Computed values

rev-vdW-DF2 run on bare Cu(111), ordered monolayer of the phosphonic acid C12H27O3P (R-PO(OH)2 → RPO3* + H2, R = dodecyl), 5.21 molecules per nm², 2 per cell (remark: not checked against measurements; includes a rearrangement of the surface; without spin, though the layer may be magnetic) finished: SAM formation energy per molecule vs the unfunctionalized surface and gas-phase precursor (negative if exothermic) = -1.16 eV, monolayer formation energy per unit area from the uncoated surface and the gas (negative if favourable) = -6.0 eV/nm²